Calculated properties

crystal, case, method, remark, free-surface segregation energy from an interstitial site in bulk CoSi2 (negative if bound) (solute on the TaN fracture surface) [eV]
interstitial N at the coincidence interface of Si-terminated CoSi2(111) with N-terminated WC-type TaN(0001), "areal solute density 1/0.86 nm⁻², commensurate 7:12 surface cells, θ = 10.9°, ε(TaN) = -2.2%, -2.2%", r²SCAN, "not checked against measurements; an idealized interface, with no sites tried inside the TaN; a lower structure may exist; the clean interface may be only metastable; the conductor would break within itself first; the fracture surfaces are metastable", -1.03